| formula | system | functional | remark | harmonic wavenumber (intensity-weighted mean) [cm-1] |
|---|---|---|---|---|
| amorphous InGaZnO4 with 6.9 OH per nm² | band of the antisymmetric deformation of CH3 bonded to Ga (4 modes per cell) at the reacting site before the step O-GaMe2* + H2O → O-GaMe(OH)* + CH4 (earlier: GaMe3 binds at O-H and loses Me as CH4), 1.2 nm² cell | rev-vdW-DF2 | such values missed their lab check in r2SCAN+rVV10; one small patch, and a learned potential made the glass | 1403 |